At the rev-vdW-DF2 level, CH3CH2CHC(a) → CH3CHCHC(a) + H(a) on RuAl(110)-Al/Ru (remark: this method missed its lab check) shows an intrinsic activation energy of the surface step, from the adsorbed reactant of 0.62 eV. At the rev-vdW-DF2//r2SCAN+rVV10 level, the removal of one surface atom as GeH2(g) on Ge(100)-(2×1) surface with every dimer terminated by one H per atom, loaded with 2.3 HCl/nm² (1.28 nm² cell) (remark: not checked against measurements; a rebuilt layer, which a real surface needn't reach; an upper bound) shows an E_rem, lowest value among the sites found, any ligands sourced from the surface of 2.40 eV. According to HISS, carbon on the oxygen site with added hydrogen near the interface of a-SiO2 on a-InGaZnO4 (2.5 Å into the amorphous InGaZnO4 from interface 2) (remark: one site in one model; includes a wider rearrangement of the stack; an unsure charge correction; its depth differs with its charge; not checked against measurements) has a binding energy Eb referenced to an isolated H atom, positive for a bound state, with the defect charge unchanged at +3 of 3.70 eV. At the PBE0-D3(BJ)/SMD//B3LYP-D4 level, the aqueous YF2(H2O)-OY(OH)2(H2O) + HF reaction (Y–O cleavage, Y2O3 cluster model) (3 further explicit waters, etchant at 1 mol/L, a path on which the metal first binds the new group) (remark: this method missed its lab check; includes the metal's uptake of water; the metal may hold too few waters; forms with a further bridge, which can be much lower, were left out) shows a G_rel of the intermediate after coordination of a new non-water ligand to the metal and before bond cleavage (25 °C, reference: separated reactants) of -102.3 kJ mol⁻¹ and a ΔG(isolated reactants → transition state 2) for cleavage of the Y–O bond at 25 °C of -77.8 kJ mol⁻¹. At the r2SCAN level, a Zn atom (bonded to 5 O; 3.32 Å from the defect) at interstitial H (charge -1; as a hydroxyl; nearest metals Zn at 2.5 Å, Zn at 2.6 Å, Zn at 3.0 Å, Ga at 3.0 Å and Zn at 3.2 Å) in amorphous Ga-Zn oxide (Ga:Zn = 1:1) (remark: such values missed their lab check; a learned potential made the glass; metals trap two of the electrons) shows a ⁶⁷Zn quadrupolar coupling constant C_Q of 11.7 MHz and a η (EFG) of 0.63. According to HSE06 (relaxed in HSE06), H_i defect in amorphous In-Ge oxide, cation ratio In:Ge = 5:1 (155-atom sample no. 1, Fermi level at the conduction band minimum, against ½H2) (remark: a learned potential made the glass; not checked against measurements) has an E_form (q = +1, most stable site) of -1.07 eV, a ΔEf(q = -1) at the lowest-energy site, with q = -1 limited to the hydride of 1.24 eV and an energy of formation at the most favourable site as a hydroxyl group with two neighbouring trapped electrons (charge -1) of 0.23 eV. According to r2SCAN, an O atom (bonded to 1 In, 1 Ga and 1 Zn; to 1 In, 1 Ga and 2 Zn without the defect; 2.70 Å from the defect) at interstitial H (charge +1; as a hydroxyl; nearest metals Ga at 2.3 Å, Zn at 2.4 Å, Zn at 2.4 Å, Ga at 2.7 Å and Zn at 2.7 Å) in In-Ga-Zn oxide (amorphous, 1:3:2 metal atomic ratio) (remark: such values missed their lab check; a learned potential made the glass) has an oxygen-17 quadrupolar coupling C_Q of 4.85 MHz and a η (EFG) of 0.59. According to r2SCAN+rVV10, Ti-doped antipolar orthorhombic Pbca Hf0.5Zr0.5O2 with 12.5% of the cation sites occupied by Ti (clamped to the polar phase's (001) plane at 0% biaxial strain, in its own lowest orientation, one quasi-random Hf14Zr14Ti4O64 cell) (remark: not checked against measurements) has a relative energy with respect to the ferroelectric Pca2_1 film of -8.4 meV per formula unit. According to HISS + one-dimensional multiphonon theory with HSE06 coupling, Si_Hf in HfSiO4 [I4_1/amd, No. 141] (net spin 1 μB at charge -1 and 0 μB at charge -2) (remark: the repulsion is overstated; such values missed their lab check badly, and real capture can be far faster) has a direct multiphonon electron capture cross-section at room temperature, charge state -1 of 9e-20 cm². According to BEEF-vdW on rev-vdW-DF2 geometries, an ordered monolayer of the carboxylic acid C11H5F17O2 (R-COOH → RCOO* + H*, R = 1H,1H,2H,2H-perfluorodecyl, H* on a surface anion) on clean hexagonal La2O3(0001) slab (3.74 molecules per nm², 2 per cell) (remark: this kind of calculation missed its lab check; such changes were mostly too negative; includes a rearrangement of the surface) has a coating-induced vacuum level shift without band bending of 1.55 eV. At the r2SCAN on HSE06 geometries level, Cl on O's site next to Li on Ga's site in beta-Ga2O3 [C2/m] (charge +1, spin 1, on the Ga site with 4 O at a mean 1.84 Å and the O site with 3 Ga at a mean 1.91 Å, about Cs symmetry, nucleus: Ga with 4 O at 1.82 to 1.89 Å, 1.89 Å from the atom with the most spin, mean of 2 alike) (remark: the isotropic part lacks core polarization; in a test radical the isotropic part was over 25% off the all-electron value) shows a ⁶⁹Ga isotropic hyperfine coupling of -37.2 MHz and an axial hyperfine coupling constant b of ⁶⁹Ga (with A∥ = a + 2b) of 0.70 MHz. According to r2SCAN+rVV10, an O atom (in a molecule with no bond to the surface; bonded to H and C; donating an H bond to O) of intact adsorbed EtCOOH on hydroxylated α-Al2O3(0001), with 15.3 bridging OH per nm² (coverage 0.73 per nm²) has a r(O-H) of 1.05 Å, a r(O-C) of 1.31 Å, a r(H···O) as hydrogen-bond donor of 1.46 Å and a perpendicular height above the outermost heavy atom of the adsorbate-free substrate of 2.4 Å.